ionization equilibrium C6H15NO3 ⇌ H⁺ + C6H14NO3⁻ (aqueous), ligand, in any protonation state: triethanolamine by PBE0-D3(BJ)/SMD//B3LYP-D4 with no outer waters and a literature proton hydration energy (remark: the same calculation in ωB97M-V/SMD missed its lab check; the method's mean absolute error on like measurements is 3.8 log units) => acid ionization constant (pK_a) at 25 °C 20.1
substitutional Mo on the Ni site in amorphous Ni50Zr50, avg. over sites by r2SCAN (remark: not checked against measurements; a learned potential made the glass; only 1 site gave a value; sites were chosen for an easy hop of the host's atom) => dopant–vacancy pair binding energy, adjacent Ni vacancy, positive if attractive -0.10 eV, activation barrier for a jump into an adjacent vacant Ni site 0.58 eV
gaseous SnHI2, name: hydridodiiodotin by ωB97X-D3(BJ) => ZPVE 0.206 eV
model SiOCH: methylated a-SiO2, 2.8 Si-CH3 nm⁻², 1.4 OH nm⁻², butyltrihydroxysilane adsorbed, in-plane cell area 1.45 nm², pressure of the gas 10 Pa by transition-state theory on rev-vdW-DF2//r2SCAN+rVV10 (remark: not checked against measurements; one patch of a glass that a learned potential made; the slab may have a lower form) => log10 of the fractional coverage of physisorbed or chemisorbed intact molecules in equilibrium with the gas at 250 °C, not counting reactions -6.4
dissociation of adsorbed TiI into adsorbed Ti and adsorbed I on the Si-terminated (111) surface of C54 TiSi2 by r2SCAN+rVV10//rev-vdW-DF2 (remark: this method puts whole depositions too far uphill) => ΔE_rxn (species adsorbed separately) 0.83 eV
diamond cubic Si (space group Fd-3m), Al on Si's site next to interstitial Co, charge 0, C3v symmetry by RPBE at r2SCAN's lattice (remark: further local modes may be missing) => mean bond length d_Al–Si from the defect Al to its 4 nearest Si atoms (64-atom host supercell) 2.443 Å
bare tungsten(110), reaction Mo(MeCp)(CO)2(NO) → O* + C8H7MoNO2* (Mo(MeCp)(CO)2(NO) = dicarbonyl(methylcyclopentadienyl)(nitrosyl)molybdenum) at a full inhibitor layer of (dimethylamino)trimethylsilane (bound by SiMe3(NMe2) → SiC5H14N* + ½ H2; 2.0 per nm²), 1.48 nm² supercell by rev-vdW-DF2//r2SCAN+rVV10 (remark: not checked against measurements; the inhibitors move aside, over an unknown barrier; the top may be a constrained point on the way into the layer) => apparent barrier (transition state vs. separated reactants) 0.15 eV
antiparallel bilayer of boron phosphide on WS2 in AbA Cb stacking, atomic planes listed from the bottom, A/B/C for anions, layers strained to share one in-plane unit cell by r2SCAN+rVV10 (remark: not checked against measurements) => energy of the valence band top at K measured from the vacuum level above -5.308 eV, contribution of layer 1 from the bottom to the valence band maximum 16 %, contribution of layer 2 from the bottom to the valence band maximum 84 %, CBM energy at the K point referenced to the top-surface vacuum level -4.252 eV, projected weight of the lowest-energy conduction band state on layer 1 from the bottom 2 %, projected weight of the lowest-energy conduction band state on layer 2 from the bottom 98 %